Compound; Case; Method; Remark; Estimated outward kinetic energy of the ejected HfFO(OH) after a recoil of 25.3 eV [eV]; Estimated outward kinetic energy of the ejected HfFO(OH) after a recoil of 25.54 eV [eV]; Estimated outward kinetic energy of the ejected HfFO(OH) after a recoil of 36.83 eV [eV]
HF-modified monoclinic HfO2(-111) (0.8 HF/nm², starting from the bare surface); recoil ejection of Hf from the surface, 0 K, 1.31 nm² cell, Hf kicked outward along the normal, 6 Hf-O and 1 Hf-F bonds to the surface, 1.71 Å below the topmost atom; r²SCAN molecular dynamics; not checked against measurements; 1.52; 1.80; 13.54